Simulation summary

Crystal; Space group; Functional; Result; observed
Ag2CdSiS4; I-42m; DFT (r2SCAN); lattice thermal conductivity in its best direction at 300 K by the Boltzmann equation in r2SCAN 0.66 W/(m K); -
1T-hafnium(IV) sulfide; -; r²SCAN+rVV10; "density 6.02 g/cm³; energy above competing phases -87 meV/atom; cohesive energy 6.10 eV/atom"; density 6.03 g/cm³